Simulation summary

1. amorphous In-Ga oxide (In:Ga = 2:1), O atom (bonded to 2 In and 2 Ga; 2.88 Å from the defect) at interstitial H (charge -1; as a hydroxyl; nearest metals Ga at 2.5 Å, In at 2.7 Å, In at 2.8 Å, In at 3.0 Å and In at 3.1 Å): DFT (r2SCAN) (remark: such values missed their lab check; a learned potential made the glass; it may ionize in a larger cell; metals trap two of the electrons, and in HSE06 such forms are almost never as stable as charge +1; includes a lasting rearrangement of the glass) quadrupole coupling C_Q of ¹⁷O 1.83 MHz, field-gradient asymmetry η 0.74
2. amorphous gallium-zinc oxide (5:1 Ga:Zn), O atom (bonded to 2 Ga and 1 Zn at 1.82 to 2.02 Å), pristine structure from quench run 5: r2SCAN with semicore states (remark: such values missed their lab check; a learned potential made the glass) quadrupole coupling C_Q of ¹⁷O 3.61 MHz
3. amorphous indium-zinc oxide (1:1 In:Zn), O atom (bonded to 2 In and 2 Zn; 3.00 Å from the defect) at an O vacancy holding two H (charge +2; as one H on metal and a hydroxyl; the missing O was bonded to 3 In and 1 Zn; nearest metals Zn at 1.8 Å, In at 2.2 Å, In at 2.3 Å, In at 2.8 Å and In at 3.0 Å): LAK on r2SCAN geometries (remark: such values missed their lab check; a learned potential made the glass) quadrupole coupling C_Q of ¹⁷O 1.38 MHz
4. amorphous In-Ga-Zn-O (In:Ga:Zn = 1:4:1), O atom (bonded to 3 Ga; 3.68 Å from the defect) at an O vacancy (charge +2; the missing O was bonded to 3 Ga; nearest metals Ga at 1.7 Å, Ga at 2.3 Å, Ga at 2.3 Å, Ga at 3.4 Å and Ga at 3.6 Å): DFT (r2SCAN) (remark: such values missed their lab check; a learned potential made the glass) quadrupole coupling C_Q of ¹⁷O 3.68 MHz, field-gradient asymmetry η 0.14
5. amorphous In-Ga-Zn-O (In:Ga:Zn = 5:1:6), O atom (bonded to 2 In and 1 Zn at 1.97 to 2.06 Å), pristine structure from quench run 7: LAK on r2SCAN geometries (remark: such values missed their lab check; a learned potential made the glass) quadrupole coupling C_Q of ¹⁷O 5.86 MHz
6. amorphous In-Ga-Zn-O (In:Ga:Zn = 3:2:1), O atom (bonded to 2 In and 1 Ga; 3.57 Å from the defect) at an O vacancy holding one H (charge -1; as H on metal; the missing O was bonded to 2 In, 1 Ga and 1 Zn; nearest metals Ga at 1.6 Å, In at 2.1 Å, In at 2.2 Å, Zn at 2.9 Å and Zn at 3.0 Å): HSE06 on r2SCAN geometries (remark: such values missed their lab check; a learned potential made the glass; it may ionize in a larger cell; metals trap two of the electrons, and in HSE06 such forms are almost never as stable as charge +1) quadrupole coupling C_Q of ¹⁷O 5.81 MHz
7. amorphous indium-gallium oxide (1:5 In:Ga), O atom (bonded to 2 In and 1 Ga at 1.85 to 2.36 Å), pristine structure from quench run 8: r2SCAN with semicore states (remark: such values missed their lab check; a learned potential made the glass) quadrupole coupling C_Q of ¹⁷O 4.70 MHz
8. amorphous In-Ga-Zn-O (In:Ga:Zn = 1:3:2), O atom (neighbours Zn at 1.84 Å (which has 4 O), Ga at 1.96 Å (4 O), In at 2.11 Å (5 O), Zn at 2.16 Å (5 O); 2.35 Å from the defect) at interstitial H (charge -1; as H on metal; nearest metals Ga at 1.8 Å, In at 2.1 Å, Ga at 2.5 Å, Zn at 2.6 Å and Ga at 2.6 Å): LAK on r2SCAN geometries (remark: such values missed their lab check; a learned potential made the glass; usually not the lowest form at this charge) quadrupole coupling C_Q of ¹⁷O 2.43 MHz, field-gradient asymmetry η 0.57